DFT results

Formula & Symmetry & Theory & Total magnetic moment per atom [μ_B/atom] \\
\hline
AlCu₉ & Pbcm & DFT (PBEsol) & 0.00 \\